InRhO$_3$ perovskite, (001)-oriented surface, film thickness 5.3 Å
functional: r2SCAN
surface energy per unit area: 1.7 J m⁻²

Co2C [Pnnm], (001) surface, 5.7 Å film
functional: PBEsol
surface energy per unit area: 3.1 J m⁻²

Ga$_3$N$_2$P [P31m], (10$\bar{1}$0)-oriented surface, film thickness 15.3 Å
functional: GAM
remark: doubtful: it includes the strain energy of another functional's geometry
surface energy per unit area: 0.3 J m⁻²

PrCrO4 [I41/amd], (110) surface, 10.2 Å film
functional: PET-OMat-S (machine-learned potential)
surface energy per unit area: 0.6 J m⁻²